DFT results

crystal, space group, system, functional, remark, surface energy [J/m²]
Cu2GaBSe4, I-4, (101) surface, r2SCAN, -, 0.4
Y₄AlN₃ (0001), "P6₃/mmc, No. 194", -, r2SCAN, -, 1.6
Sr₂ZnAl₇ (112), "P4mm, No. 99", -, r2SCAN, -, 0.9
BiCuTe₂ (112̄0), "P3m1, No. 156", -, r2SCAN, -, 0.3
Y₃N₂ (011̄5), "R3̄m, No. 166", -, r2SCAN+rVV10, -, 1.2
KMg₅Ga₃ (001), "Cmcm, No. 63", -, r2SCAN, perhaps lowered by a distortion, 0.5
pyrochlore lutetium titanate (100), -, -, r2SCAN, -, 1.6
Bi3Sb, R3m, (0001) surface, r2SCAN+rVV10, -, 0.3
Zr₃AuS (023), "Cmcm, No. 63", -, r2SCAN, -, 1.5
Y₃Ni₄Zn₂ (001), "Amm2, No. 38", spin-paired calculation, r2SCAN+rVV10, -, 1.6
ZnInAsSe (101̄4), "R3m, No. 160", -, r2SCAN, -, 0.6
Hf3SnO8, P2, (021) surface, r2SCAN+rVV10, -, 1.9